* Mo3PbO8 (space group Immm, #71): SevenNet-l3i5 (machine-learned potential) θD from the mean sound velocity 404.4 K
* Mg2SiGeO6 (space group Cm): rigid-ion Morse (force field) (remark: doubtful: it relaxed to a cell whose proportions differ from the given one's by over 8%) θD from the mean sound velocity 611.2 K